DFT results

Crystal & Symmetry & Case & Theory & Remark & Result \\
\hline
bilayer of a-SiO2 on top of a-InGaZnO4 & - & O atom (bonded to 1 Ga at 1.85 Å, 1 Zn at 1.92 Å and 1 In at 2.12 Å; 2.8 Å from the defect's centre; 4.1 Å into the amorphous InGaZnO4 from the interface) at an O vacancy (charge +2; 2.2 Å into the amorphous InGaZnO4 from the interface) in a stack & HSE06 ΔSCF & atoms' shifts narrowly missed their lab check; one small model of the interface; includes a wider rearrangement of the stack; an unsure alignment; the defect has rebonded away from its first site & core-level O 1s binding-energy shift (relative to the same atom without the defect) -0.25 eV \\
amorphous In-Ga-Zn-O (In:Ga:Zn = 2:1:2) & - & O atom (neighbours Zn at 1.99 Å (which has 5 O), In at 2.18 Å (5 O), In at 2.24 Å (5 O), In at 2.26 Å (6 O)), no defects, quench #6 & r²SCAN ΔSCF & not checked against measurements; a learned potential made the glass & core-level O 1s binding-energy shift (relative to its element's mean in the defect-free film) -0.13 eV \\
monoclinic HfO2(010) slab contacted on both sides by TiN(001), with a surplus of 3.7 O atoms nm⁻² & - & O atom (bonded to 2 Hf at 1.97 to 2.12 Å and 1 La at 2.25 Å; bonded to the added La; 4.4 Å into the monoclinic HfO2(010) from the electrode's outer plane) at La on Hf's site (2.8 Å into the monoclinic HfO2(010) from the electrode's outer plane) in a stack & r²SCAN ΔSCF & atoms' shifts narrowly missed their lab check; one small model of the interface; the shift's zero is unsure by a few tenths of an eV & core-level O 1s binding-energy shift (relative to the mean line 3 to 5.5 Å from the metal in the monoclinic HfO2(010) without the defect) -0.80 eV \\
SiO2/strained-Si0.75Ge0.25(110) (in-plane lattice constant of Si) & - & O atom (bonded to 2 Si at 1.61 Å with an angle of 146°; 3.5 Å from the defect's centre; 5.0 Å into the amorphous SiO2 from the interface) at an O vacancy (charge 0; 3.4 Å into the amorphous SiO2 from the interface) in a stack & r²SCAN ΔSCF on HSE06 geometries & atoms' shifts narrowly missed their lab check; one small model of the interface & core-level O 1s binding-energy shift (relative to the mean line inside the amorphous SiO2 without the defect) -0.18 eV \\
bilayer of a-HfO2 on top of a-In2O3 & - & O atom (bonded to 4 Hf at 2.05 to 2.64 Å; 3.0 Å from the defect's centre; 5.6 Å into the amorphous HfO2 from the other interface) at an O vacancy with added F (charge +1; 5.5 Å into the amorphous HfO2 from the interface) in a stack & PBEsol ΔSCF on HSE06 geometries & atoms' shifts narrowly missed their lab check; one small model of the interface; includes this model's interface dipole & core-level O 1s binding-energy shift (relative to the mean line inside the amorphous In2O3 without the defect) 0.25 eV; initial-state part of the O 1s shift (relative to the mean line inside the amorphous In2O3 without the defect) -0.14 eV; final-state (screening) part of the O 1s shift (relative to the mean line inside the amorphous In2O3 without the defect) 0.39 eV \\
Hf0.5Zr0.5O2/SiO2 gate stack on Si(001) & - & O atom (bonded to 2 Si at 1.63 Å with an angle of 167°; 4.5 Å from the defect's centre; 0.1 Å into the Si from the Si/SiO2 interface at the channel's lower face) at an O vacancy (charge 0; 1.7 Å into the amorphous SiO2 from the SiO2/Hf0.5Zr0.5O2 interface nearest the channel's lower face) in a stack & r²SCAN ΔSCF on HSE06 geometries & atoms' shifts narrowly missed their lab check; one small model of the interface; includes this model's interface dipole & core-level O 1s binding-energy shift (relative to the mean line inside the amorphous SiO2 on the channel's upper face without the defect) -1.00 eV \\
amorphous In-Ga-Zn-O (In:Ga:Zn = 1:2:1) & - & O atom (neighbours Zn at 1.88 Å (which has 4 O), Zn at 1.96 Å (3 O), Ga at 1.98 Å (6 O), Zn at 2.09 Å (4 O); 2.62 Å from the defect) at interstitial H (charge -1; as H on metal; nearest metals Zn at 1.6 Å, Zn at 1.8 Å, Zn at 2.9 Å, In at 3.3 Å and Ga at 3.5 Å) & HSE06 ΔSCF on r²SCAN geometries & not checked against measurements; a learned potential made the glass; usually not the lowest form at this charge; includes a lasting rearrangement of the glass; without the cell's charged background, about 0.2 eV higher per unit of positive charge & core-level O 1s binding-energy shift (relative to its element's mean in the defect-free film) -0.25 eV \\
HfO2/SiO2 gate stack on Si(110) & - & O atom (bonded to 2 Si at 1.62 to 1.65 Å with an angle of 140°; 4.4 Å from the defect's centre; 0.6 Å into the amorphous SiO2 from the Si/SiO2 interface at the channel's lower face) at interstitial H (charge -1; 0.6 Å into the amorphous SiO2 from the SiO2/HfO2 interface nearest the channel's lower face) in a stack & r²SCAN ΔSCF on HSE06 geometries & atoms' shifts narrowly missed their lab check; one small model of the interface & core-level O 1s binding-energy shift (relative to the same atom without the defect) -0.16 eV \\
bilayer of a-Al2O3 on top of a-InGaZn4O7 & - & O atom (bonded to 1 Ga at 1.89 Å and 3 Zn at 1.91 to 2.08 Å; 2.9 Å from the defect's centre; 3.8 Å into the amorphous InGaZn4O7 from the interface) at an O vacancy (charge 0; 1.0 Å into the amorphous InGaZn4O7 from the interface) in a stack & r²SCAN ΔSCF on HSE06 geometries & atoms' shifts narrowly missed their lab check; one small model of the interface; includes a wider rearrangement of the stack; atoms move off their sites & core-level O 1s binding-energy shift (relative to the mean line inside the amorphous InGaZn4O7 without the defect) 0.44 eV \\
clean (111) surface of platinum & - & O atom (bonded to H, and to 2 Pt of the surface) of intact adsorbed OH, surface coverage 0.94 nm⁻² & PBEsol ΔSCF on r²SCAN+rVV10 geometries & not checked against measurements & core-level O 1s binding-energy shift (relative to O bonded to 2 H in gaseous H2O, after adding the adsorbate-free surface's work function) -3.47 eV \\
monoclinic HfO2 & - & Sn incorporated on the Hf sublattice next to a Cu interstitial (Sn_Hf–Cu_i), charge -1, atom: O with 2 Hf at 1.97 to 2.10 Å and 1 Sn at 2.22 Å, 2.2 Å from the defect & PBEsol ΔSCF on r²SCAN geometries & such values missed their lab check & core-level O 1s binding-energy shift (relative to the same site in the perfect crystal) -0.76 eV; core-level O 1s binding-energy shift (relative to the mean over O's sites in the perfect crystal) -1.00 eV \\
clean (110) face of SnO2 in the rutile structure & - & O atom (in C2H3O2; bonded to C, and to Sn of the surface; one of 2 alike) of reacted acetic acid (split into C2H3O2 (on Sn) and H (on O)), surface coverage 0.78 nm⁻² & r²SCAN ΔSCF on r²SCAN+rVV10 geometries & not checked against measurements; other products may be lower & core-level O 1s binding-energy shift (relative to O bonded to C in gaseous AcOH) 0.41 eV; initial-state part of the O 1s shift (relative to O bonded to C in gaseous AcOH) 2.36 eV; final-state (screening) part of the O 1s shift (relative to O bonded to C in gaseous AcOH) -1.95 eV \\
W(110)–amorphous SiO2–W(110) junction with O added at an areal density of 1.8 nm⁻² & - & O atom (bonded to 1 Si at 1.64 Å and 2 W at 2.05 to 2.24 Å; 2.1 Å from the defect's centre; 1.3 Å outside the electrode's outer plane) at a W vacancy (in the electrode's outer plane) in a stack & PBEsol ΔSCF on r²SCAN geometries & atoms' shifts narrowly missed their lab check; one small model of the interface; the stack has a lower, rebuilt form; the shift's zero is unsure by a few tenths of an eV & core-level O 1s binding-energy shift (relative to the mean line 3 to 5.5 Å from the metal in the amorphous SiO2 without the defect) -0.90 eV; initial-state part of the O 1s shift (relative to the mean line 3 to 5.5 Å from the metal in the amorphous SiO2 without the defect) 0.58 eV; final-state (screening) part of the O 1s shift (relative to the mean line 3 to 5.5 Å from the metal in the amorphous SiO2 without the defect) -1.48 eV \\
a-In-Zn-O (cation ratio In:Zn = 1:1) & - & O atom (of a hydroxyl; neighbours In at 2.08 Å (which has 5 O), In at 2.29 Å (6 O), In at 2.44 Å (6 O); H at 0.971 Å; 0.97 Å from the defect) at interstitial H (charge -1; as a hydroxyl; nearest metals In at 2.6 Å, In at 2.7 Å, In at 3.2 Å, In at 3.2 Å and In at 3.4 Å) & HSE06 ΔSCF on r²SCAN geometries & a learned potential made the glass; it may ionize in a larger cell; metals trap two of the electrons, and in HSE06 such forms are almost never as stable as charge +1; without the cell's charged background, about 0.2 eV higher per unit of positive charge & core-level O 1s binding-energy shift (relative to its element's mean in the defect-free film) 1.58 eV \\
MgO & Fm-3m & B on Mg's site next to Ga on Mg's site, charge 0, atom: O with 1 B at 1.38 Å and 3 Mg at 2.02 to 2.25 Å, 1.4 Å from the defect & PBEsol ΔSCF on r²SCAN geometries & such values missed their lab check & core-level O 1s binding-energy shift (relative to the perfect crystal) 0.98 eV \\
amorphous SiO2 with a surface fluorine density of 4.1 nm⁻² & - & O atom (bonded to C and Hf; one of 3 alike) of intact adsorbed Hf(OMe)4, surface coverage 0.69 nm⁻² & HSE06 ΔSCF on r²SCAN+rVV10 geometries & not checked against measurements; one small patch, and a learned potential made the glass; the surface is metastable, as it has a lower form; at best metastable, as a reacted form is lower & core-level O 1s binding-energy shift (relative to O bonded to C and Hf in gaseous Hf(OMe)4) 0.69 eV \\
orthorhombic Hf0.5Zr0.5O2 between W(001) electrodes with 6.0 more O per nm² & - & O atom (bonded to 2 W at 2.02 to 2.12 Å, 1 Zr at 2.17 Å and 1 La at 2.49 Å; bonded to the added La; 1.4 Å outside the electrode's outer plane that the polarization points towards) at La on Zr's site (2.7 Å into the orthorhombic Hf0.5Zr0.5O2 from the electrode's outer plane that the polarization points towards) in a stack & PBEsol ΔSCF on r²SCAN geometries & atoms' shifts narrowly missed their lab check; one small model of the interface; the stack has a lower, rebuilt form; includes a wider rearrangement of the stack; the shift's zero is unsure by a few tenths of an eV & core-level O 1s binding-energy shift (relative to the mean line 3 to 5.5 Å from the metal in the orthorhombic Hf0.5Zr0.5O2 without the defect) -0.04 eV; initial-state part of the O 1s shift (relative to the mean line 3 to 5.5 Å from the metal in the orthorhombic Hf0.5Zr0.5O2 without the defect) 0.55 eV; final-state (screening) part of the O 1s shift (relative to the mean line 3 to 5.5 Å from the metal in the orthorhombic Hf0.5Zr0.5O2 without the defect) -0.59 eV \\
amorphous In-Ga-Zn-O (In:Ga:Zn = 2:1:3) & - & O atom (neighbours Ga at 1.82 Å (which has 4 O), Zn at 1.97 Å (4 O), In at 2.19 Å (5 O)), no defects, quench #4 & r²SCAN ΔSCF & not checked against measurements; a learned potential made the glass & core-level O 1s binding-energy shift (relative to its element's mean in the defect-free film) 0.04 eV \\
amorphous In-Ga-Zn-O (In:Ga:Zn = 2:3:1) & - & O atom (neighbours Ga at 1.84 Å (which has 5 O), Ga at 1.87 Å (4 O)), no defects, quench #5 & HSE06 ΔSCF on r²SCAN geometries & not checked against measurements; a learned potential made the glass & core-level O 1s binding-energy shift (relative to its element's mean in the defect-free film) -0.30 eV \\
bilayer of a-HfO2 on top of a-InGaZn4O7 & - & O atom (bonded to 3 Zn at 1.94 to 2.08 Å and 1 In at 2.21 Å; 4.9 Å from the defect's centre; 3.3 Å into the amorphous InGaZn4O7 from the interface) at an O vacancy with added N (charge +2; spin moment 1 μB; 0.6 Å into the amorphous HfO2 from the interface) in a stack & PBEsol ΔSCF on HSE06 geometries & atoms' shifts narrowly missed their lab check; one small model of the interface; the mean of any spin-split line; includes a wider rearrangement of the stack & core-level O 1s binding-energy shift (relative to the same atom without the defect) 0.49 eV \\
SiO2/Si3N4 stack & - & O atom (bonded to 2 Si at 1.61 to 1.62 Å with an angle of 130°; 4.6 Å from the defect's centre; 1.6 Å into the amorphous SiO2 from the interface) at an O vacancy (charge 0; 0.2 Å into the amorphous SiO2 from the interface) in a stack & HSE06 ΔSCF & atoms' shifts narrowly missed their lab check; one small model of the interface & core-level O 1s binding-energy shift (relative to the same atom without the defect) -0.07 eV \\
bilayer of a-HfO2 on top of a-In3GaZn2O8 & - & O atom (bonded to 1 H at 0.97 Å and 2 Hf at 2.18 to 2.25 Å; bonded to the added H; 1.1 Å into the amorphous HfO2 from the interface) at an O vacancy with added 2 H (charge +4; 0.3 Å into the amorphous In3GaZn2O8 from the interface) in a stack & PBEsol ΔSCF on HSE06 geometries & atoms' shifts narrowly missed their lab check; one small model of the interface; includes a wider rearrangement of the stack; the passivant doesn't stay bonded at the defect & core-level O 1s binding-energy shift (relative to the mean line inside the amorphous HfO2 without the defect) 1.70 eV; initial-state part of the O 1s shift (relative to the mean line inside the amorphous HfO2 without the defect) 1.16 eV; final-state (screening) part of the O 1s shift (relative to the mean line inside the amorphous HfO2 without the defect) 0.54 eV \\
zinc-blende AlAs & F-43m & O on As's site next to Si on Al's site, charge 0, atom: O with 3 Al at 1.89 Å, part of the defect & HSE06 ΔSCF on r²SCAN geometries & such values missed their lab check; one k-point can split like atoms by about 0.3 eV & core-level O 1s binding-energy shift (relative to O on As's site at charge +1) -0.68 eV \\
a-InGaZnO4 (low density, 5.53 g/cc) & - & O atom (neighbours Ga at 1.91 Å (which has 4 O), Zn at 1.98 Å (4 O), Zn at 2.12 Å (4 O), Zn at 2.13 Å (5 O); 2.46 Å from the defect) at an O vacancy (charge +2; the missing O was bonded to 1 In, 1 Ga and 2 Zn; nearest metals Zn at 1.5 Å, Ga at 2.3 Å, In at 2.4 Å, Ga at 3.2 Å and Zn at 3.3 Å) & LAK ΔSCF on r²SCAN geometries & not checked against measurements; a learned potential made the glass; without the cell's charged background, about 0.2 eV higher per unit of positive charge & core-level O 1s binding-energy shift (relative to its element's mean in the defect-free film) 0.33 eV \\